Computed values

| formula | symmetry | case | method | remark | result |
|---|---|---|---|---|---|
| Ge: germanium with 1 B, 1 Sn and 2 H added, and 3 Ge removed, in charge state −1, structure d9c21a | - | - | Our DFT code (PBEsol) | - | E − E_start -0.34 eV |
| Ca3NaN | P63/mmc | neutral N vacancy (V_N) | r2SCAN+rVV10 | - | ΔM_tot per vacancy 0.00 μB |
| AgCaSF | Ibam | - | DFT-r2SCAN | - | calculated band-gap energy 2.45 eV |
| NbRh3B | Pm-3m | - | DFT-r2SCAN | the magnetic order is undecided | net magnetic moment μ 0.19 μB per atom |
| Ni2MoAs3 | P-6m2 | - | DFT-r2SCAN | - | ρ 8.17 g cm⁻³; formation energy with respect to competing phases 11 meV per atom; cohesive energy E_c 4.22 eV per atom; total density of states (TDOS) at E_F 0.37 per eV per atom |
| KNa2Sb | Fm-3m | - | DFT-r2SCAN | - | V/N 28.7 Å³ per atom |
| Sr(OH)Br (strontium hydroxide bromide) | C2/m | - | DFT-HSE06 | - | calculated band-gap energy 5.75 eV |
| ZnNi2Ge | Fm-3m | - | DFT-r2SCAN | - | net magnetic moment μ 0.00 μB per atom |
| CsCl-type LiPd | Pm-3m | (310) surface | r2SCAN+rVV10 | - | surface energy per unit area 1.40 J/m2 |
| RhCoO3 | R-3 | - | evGW0 | - | calculated band-gap energy 1.68 eV |
| PbY3 | Pm-3m | - | DFT-PBE | - | V/N 29.3 Å³ per atom |
| MoReP | Pnma | - | DFT-r2SCAN | - | V/N 14.0 Å³ per atom |
| CdSb2O4 | C2/m | - | DFT-HSE06 | - | calculated minimum direct band gap 3.48 eV |
| LiPbI3 (lithium lead iodide) | P3m1 | (11-20) slab, atoms: as cut | r2SCAN+rVV10 | - | semilocal ionisation potential IP = E_vac − E_V 5.83 eV; semi-local DFT electron affinity (EA) 3.49 eV |
| CuMgAs | Pnma | - | DFT-r2SCAN | - | ρ 5.56 g cm⁻³; formation energy with respect to competing phases 15 meV per atom; cohesive energy E_c 3.26 eV per atom; total density of states (TDOS) at E_F 0.02 per eV per atom |
| CuBaSb | P63/mmc | - | r2SCAN+rVV10 | - | V/N 28.7 Å³ per atom |
| Pt6Li2Cs | P-62m | - | DFT-PBE | - | formation energy -0.34 eV per atom |
| Ni3Ga3Ge4 | Im-3m | compare: mixture | BEEF-vdW | - | formation energy calculated with the BEEF-vdW functional -0.155 eV per atom; σ(ΔE_f) over the BEEF-vdW ensemble 0.117 eV per atom; spread in the energy relative to the mixture of competing phases 58 meV per atom; fraction of ensemble samples in which its formation from the competing phases is energetically favourable 8 % |
| ScRe2 | P63/mmc | (0001) surface | DFT-PBE | - | surface energy per unit area 2.53 J/m2 |
| Pt2CsP2(001) surface | I4/mmm | - | r2SCAN+rVV10 | - | surface energy per unit area 0.48 J/m2 |
| YCCl | C2/m | - | r2SCAN+rVV10 | - | sliding barrier ΔE_slide 0.99 meV/Å^2 |
| NbOI2 | C2 | - | r2SCAN+rVV10 | - | V/N 27.1 Å³ per atom |
| H\|Si1Ge1\|CN at +2.5% strain with 20×10¹² electrons per cm² | - | - | Our DFT code (LDA, charged gate) | - | Stark shift ΔE_g -34 meV |
| PtNiO4 | P2/m | - | r2SCAN+rVV10 | - | V/N 10.6 Å³ per atom |
| Ni2Pr2Li(310) surface | P4/mbm | NM calculation | DFT-r2SCAN | - | electron work function 2.87 eV |
| Ga2Ti | I41/amd | - | DFT-r2SCAN | - | net magnetic moment μ 0.00 μB per atom |
| AuKS | Cmcm | - | r2SCAN+rVV10 | - | ρ 5.65 g cm⁻³; formation energy with respect to competing phases -22 meV per atom; cohesive energy E_c 3.45 eV per atom |
| LaYNiI | Pnma | (100) surface, no spin | r2SCAN+rVV10 | - | surface energy per unit area 0.49 J/m2 |
| NiDySb2(001) surface | P4/nmm | - | RPBE | - | carbon adsorption energy calculated with the RPBE functional 3.57 eV; oxygen adsorption energy calculated with the RPBE functional -0.98 eV; RPBE adsorption energy difference E_ads(C) − E_ads(O) 4.55 eV |
| ordered BSe0.5S0.5 | P3m1 | - | DFT-r2SCAN | - | V/N 15.9 Å³ per atom |
| CdTe grown in a hydrogen ambient (10^0 bar, 950 °C, anion share 0.42) with As at a doping level of 10^18.35 cm⁻³ | - | - | VASP (PBEsol) | in holes, at the solubility limit | log10 doping limit (cm⁻³) 19.56 |
| NiMgY(111) surface | Cmcm | NM calculation | DFT-PBE | - | electron work function 3.54 eV |